harmonic transition-state theory on RPBE//rev-vdW-DF2 gives the reaction SiOCH(CH2N(CH3)2)(CH3)* → dmap* + Si* on Ni/Si-terminated NiSi(111) (dmap: 1-dimethylamino-2-propoxide) (remark: a lower path, on which other bonds change too, may exist; a much lower path may exist) a lg(k_fwd/s⁻¹) at 200 °C of -1.9, a lg(k_fwd/s⁻¹) at 300 °C of 0.7, a lg(k_fwd/s⁻¹) at 400 °C of 2.5 and a common logarithm of the rate constant of the back reaction in s⁻¹ per site, at 300 °C and unit coverages of -1.0.
harmonic transition-state theory on r²SCAN+rVV10//rev-vdW-DF2 gives the reaction Al(CH3)3* + MoF6* → Al(CH3)3F* + MoF5* on Mo(110) (remark: the same calculation in rev-vdW-DF2 missed its lab check on barriers; an adsorbed state has a lower form, perhaps behind a barrier; only an estimate, as no saddle converged) a lg(k_f/s⁻¹) at 200 °C, site-normalised, unit coverages of 13.0, a lg(k_f/s⁻¹) at 300 °C, site-normalised, unit coverages of 13.1 and a lg(k_f/s⁻¹) at 400 °C, site-normalised, unit coverages of 13.1.
harmonic transition-state theory on optB88-vdW//rev-vdW-DF2 gives scission of surface-bound CHCCHC(C)CHC into surface-bound CCHC(C)CHC and CH on Ru(101̄1) (remark: the same calculation in rev-vdW-DF2 missed its lab check on barriers) a lg(k_fwd/s⁻¹) at 200 °C of 6.2, a lg(k_fwd/s⁻¹) at 300 °C of 7.3, a lg(k_fwd/s⁻¹) at 400 °C of 8.2 and a common logarithm of the rate constant of the back reaction in s⁻¹ per site, at 300 °C and unit coverages of -1.5.
harmonic transition-state theory on optB88-vdW//rev-vdW-DF2 predicts that the reaction Co(CH2CHCH2)(CO)2* → Co(CO)2* + CH2CHCH2* on Co/Si-terminated CoSi(100) (remark: the same calculation in rev-vdW-DF2 missed its lab check on barriers) has a lg(k_fwd/s⁻¹) at 200 °C of 6.6, a lg(k_fwd/s⁻¹) at 300 °C of 7.8, a lg(k_fwd/s⁻¹) at 400 °C of 8.6 and a common logarithm of the rate constant of the back reaction in s⁻¹ per site, at 300 °C and unit coverages of 4.5.
harmonic transition-state theory on optB88-vdW//rev-vdW-DF2 gives CHOH(ads) → HCO(ads) + H(ads) on Si-terminated NiSi₂(111) (remark: the same calculation in rev-vdW-DF2 missed its lab check on barriers) a lg(k_fwd/s⁻¹) at 200 °C of 10.4, a lg(k_fwd/s⁻¹) at 300 °C of 10.9, a lg(k_fwd/s⁻¹) at 400 °C of 11.2 and a common logarithm of the rate constant of the back reaction in s⁻¹ per site, at 300 °C and unit coverages of 5.5.
harmonic transition-state theory on rev-vdW-DF2 predicts that the reaction (Cp)* → CHCHCHCHCH* on Si-terminated C49-TiSi2(021) (axes a < c < b) (remark: this method missed its lab check on barriers) has a lg(k_fwd/s⁻¹) at 200 °C of 4.2, a lg(k_fwd/s⁻¹) at 300 °C of 5.6, a lg(k_fwd/s⁻¹) at 400 °C of 6.6 and a log10 of the reverse rate constant in s⁻¹ at 300 °C of 4.4.
harmonic transition-state theory on rev-vdW-DF2 gives Al-to-Sc ligand transfer on Al/Sc-terminated Al₃Sc(111) (Al(CH₃CH(CH₂)CH₃)3Cl* + ScCl₂* → Al(CH₃CH(CH₂)CH₃)2Cl* + Sc(CH₃CH(CH₂)CH₃)Cl₂*) (remark: this method missed its lab check on barriers; the saddle is only one stage's, and another may be higher; DFT didn't follow the whole path) a lg(k_f/s⁻¹) at 200 °C, site-normalised, unit coverages of 9.0, a lg(k_f/s⁻¹) at 300 °C, site-normalised, unit coverages of 9.7, a lg(k_f/s⁻¹) at 400 °C, site-normalised, unit coverages of 10.2 and a common logarithm of the rate constant of the back reaction in s⁻¹ per site, at 300 °C and unit coverages of 1.6.
harmonic transition-state theory on r²SCAN+rVV10//rev-vdW-DF2 predicts that the reaction CHCHC* → CCHC* + H* on Rh(111) precovered with 2.0 CN per nm² (1.01 nm² cell) (remark: the same calculation in rev-vdW-DF2 missed its lab check on clean surfaces' barriers; the slab's lower magnetic state isn't used) has a lg(k_fwd/s⁻¹) at 200 °C of 5.3, a lg(k_fwd/s⁻¹) at 300 °C of 6.7, a lg(k_fwd/s⁻¹) at 400 °C of 7.6 and a common logarithm of the rate constant of the back reaction in s⁻¹ per site, at 300 °C and unit coverages of 9.1.